DFT results

Q: What does DFT (r2SCAN) give for PbHg2F6 (Immm)?
A: The computed energy gap is 2.41 eV.

Q: What does r²SCAN+rVV10 give for rubidium azide (Cmcm)?
A: The computed energy gap is 4.76 eV.

Q: What does hybrid DFT (HSE06) give for GaAl$_2$AsSe$_3$ (Cm)?
A: The computed energy gap is 1.73 eV.

Task: estimate the hybrid DFT (HSE06) result for CaCl2-type calcium dibromide.
Answer: computed energy gap 5.93 eV

Task: estimate the hybrid DFT (HSE06) result for PbBiTeI3 (P3m1).
Answer: computed energy gap 1.81 eV

Q: What does hybrid DFT (HSE06) give for mercuric tungstate (C2/c)?
A: The computed energy gap is 3.66 eV.

Q: What does r²SCAN+rVV10 give for PtSeS (C2/m)?
A: The computed energy gap is 0.30 eV.

Q: What does hybrid DFT (HSE06) give for Ca$_3$PbO$_4$ (Pm$\bar{3}$m)?
A: The computed energy gap is 1.59 eV.

Q: What does hybrid DFT (HSE06) give for Tc$_{13}$ZnSi$_{21}$P (P$\bar{1}$)?
A: The computed energy gap is 1.50 eV.

Task: estimate the DFT (r2SCAN) result for NaIr$_2$Si$_2$ (I4/mmm).
Answer: computed energy gap 0.00 eV

Task: estimate the r²SCAN+rVV10 result for HgIn$_2$NbF$_6$ (R$\bar{3}$).
Answer: computed energy gap 0.00 eV

Task: estimate the hybrid DFT (HSE06) result for KIn(SO$_4$)$_2$ (R$\bar{3}$).
Answer: computed energy gap 6.24 eV